DFT results

Crystal & Case & Method & Remark & Result \\
\hline
gaseous CoCp(C2H4)2 & - & ωB97M-V//PBE0-D3(BJ) & - & ground-state spin multiplicity 1 \\
Si-for-Hf substitution at the (110)-plane 180° ferroelectric domain wall in o-phase (Pca2_1) HfO2 & with the tetragonal pattern reversed and the polar layers in register, charge 0, defect at (0, 0, 0) of the non-polar parent's cell, one defect per 73 Å² of wall & r2SCAN on r2SCAN+rVV10 geometries & not checked against measurements & size of its energy difference between the two domains 0.001 eV \\